r2SCAN run on orthorhombic Ga2NiSc2 in Amm2, orthorhombic finished: heat of formation = -0.63 eV per atom